{"compound": "K2AuCoO4", "space_group": "Amm2", "method": "HISS", "net magnetic moment [μB per atom]": 0.25}
{"compound": "Ir2MnTe6", "system": "(010) film, about 8 Å thick (on the ordered crystal's own axes), with Rh for the outermost Ir", "method": "DFT-PBEsol", "net magnetic moment [μB per atom]": 0.26}
{"compound": "(010) MnAlB surface", "space_group": "C2/m", "system": "4.4 Å film", "method": "hybrid DFT (HSE06)", "net magnetic moment [μB per atom]": 0.89}
{"compound": "Y2NiF8", "space_group": "C2/m", "method": "PBEsol+U", "net magnetic moment [μB per atom]": 0.18}
{"compound": "Cs4NiO4", "space_group": "C2/m", "method": "hybrid DFT (HSE06)", "net magnetic moment [μB per atom]": 0.22}
{"compound": "NiCu", "space_group": "Pnma", "method": "HSEsol", "net magnetic moment [μB per atom]": 0.44}
{"compound": "(110) Cs2RuCl6 surface", "space_group": "Fm-3m", "system": "3.6 Å film", "method": "PBEsol+SOC", "net magnetic moment [μB per atom]": 0.22}
{"compound": "(110) CrFe2Al surface", "space_group": "P4/mmm", "system": "5.9 Å film", "method": "DFT (r2SCAN)", "remark": "doubtful: the run may have ended in a false, metastable or unconverged electronic or spin state", "net magnetic moment [μB per atom]": 1.72}
{"compound": "(100) MnPd2Ga surface", "space_group": "I4/mmm", "system": "5.9 Å film", "method": "hybrid DFT (HSE06)", "net magnetic moment [μB per atom]": 1.19}
{"compound": "inverse trirutile Cr2WO6", "space_group": "P42/mnm", "system": "(100) surface, 9.1 Å film", "method": "BEEF-vdW", "remark": "not the ground state", "net magnetic moment [μB per atom]": 0.67}
{"compound": "(010) FeBi2F8 surface", "space_group": "C2/m", "system": "7.3 Å film", "method": "HISS", "net magnetic moment [μB per atom]": 0.36}
{"compound": "Y5Rh2O12", "space_group": "C2/m", "method": "DFT (r2SCAN)", "net magnetic moment [μB per atom]": 0.16}